Computed values

A15 Zr3Au, on the r2SCAN structure
functional: RPA
remark: from hcp Zr
formation energy: -0.3 eV atom⁻¹

Na3VB6O13 [P212121]
functional: vdW-DF3-opt2
formation energy: -2.5 eV atom⁻¹